Computed values

CaMgF₄ in Cmcm, no. 63; GGA-PBE; energy relative to the Pmn21 structure: -38.28 meV/atom
TiVO4 in I-4m2, started as F222; DFT-LDA (remark: doubtful: it includes the strain energy of another functional's geometry); energy relative to the Pmn21 structure: -89.92 meV/atom
MgZnO2 in R-3m; SCAN (remark: doubtful: it includes the strain energy of another functional's geometry); energy relative to the Pmn21 structure: 5.92 meV/atom
Zn2SSe in P-4m2; r2SCAN meta-GGA; energy relative to the Pmn21 structure: -3.13 meV/atom